When Al2PAs (P-4m2) (at 8 GPa) is calculated with HSE06 hybrid DFT, the calculated E_g is 1.76 eV.

We ran optB86b-vdW on Al4BAs5 (R3m) (remark: doubtful: it includes the strain energy of another functional's geometry) and found that its heat of formation is -0.26 eV per atom.